DFT results

KSrTi₂O₆ (potassium strontium titanium oxide) (P4/mmm) / WC / density of states N(E) averaged over approximately E_F ± 0.2 eV: 0.440 states/eV per atom
V2In (I4/mmm), -3% biaxial strain in the (001) plane, other dimensions held / r²SCAN+SOC / density of states N(E) averaged over approximately E_F ± 0.2 eV: 0.592 states/eV per atom / average Fermi velocity: 4.008 10⁵ m/s / strain energy E_s: 34.89 meV per atom / half-trace of the in-plane stress tensor (compression negative): -12.62 GPa
LiFe₂Si (lithium iron silicide) (Fm3̄m) / PBEsol / density of states N(E) averaged over approximately E_F ± 0.2 eV: 1.242 states/eV per atom / average Fermi velocity: 2.581 10⁵ m/s / spin polarization near the Fermi level: -78.35 % / Hill shear modulus: 66.72 GPa / Young's modulus (Voigt–Reuss–Hill average): 177.5 GPa / c11: 205.9 GPa
CaIrCoSi₂ (calcium iridium cobalt silicide) (I4̄m2) / vdW-DF2 / density of states N(E) averaged over approximately E_F ± 0.2 eV: 0.383 states/eV per atom / Hill shear modulus: 68.57 GPa / Young's modulus (Voigt–Reuss–Hill average): 169.5 GPa / c11: 203.1 GPa / c12: 76.21 GPa / c13: 59.99 GPa